1. 4H-SiC, Cd-on-Si substitution, 4H, hexagonal silicon site, -2 charge state, defect density 1e20 cm⁻³, electron-phonon scattering neglected, relaxation time approximation at 300 K: PBEsol (partly with r²SCAN force constants) + T-matrix and Boltzmann transport (remark: the same calculation in r2SCAN missed its lab check on dopants that give free carriers; the defect's scattering is probably a little low; from a small supercell, whose images affect the defect strongly) phonon frequency (below which 50% of the heat is carried) 2.6 THz, phonon mean free path (below which 50% of the heat is carried) 570 nm